1. aqueous conversion of [Ni(OH)4(H2O)]²⁻ (square pyramidal, triplet) to [Ni(OH)4]²⁻ (tetrahedral, triplet), balancing H2O in the liquid state: ωB97M-V/SMD//B3LYP-D4 with 12 explicit outer waters and a learned potential's vibrations (remark: not checked against measurements; unsure by about 10 kJ/mol) standard Gibbs energy change at 25 °C 19.0 kJ/mol
2. W(110), with half a layer of O in threefold hollows (2×1), etch step *W + *OH + HCl(g) → *W-Cl + H2O(g) (HCl turning OH into H2O; once the site has reacted with 1 HCl), lateral cell area of 1.13 nm²: transition-state theory on r2SCAN+rVV10 (remark: not checked against measurements; a lower path may exist) log10 of the rate of crossing the barrier in s⁻¹ (from the gas at 1 Torr, per free site, 25 °C) 4.4, log10 of the rate of crossing the barrier in s⁻¹ (from the gas at 1 Torr, per free site, 250 °C) 3.6, log10 of the rate of crossing the barrier in s⁻¹ (from the gas at 1 Torr, per free site, 600 °C) 3.3, log10 of the rate constant of crossing the barrier in s⁻¹ (from the adsorbed state, 25 °C) 6.5, log10 of the rate constant of crossing the barrier in s⁻¹ (from the adsorbed state, 250 °C) 9.1, log10 of the rate constant of crossing the barrier in s⁻¹ (from the adsorbed state, 600 °C) 10.5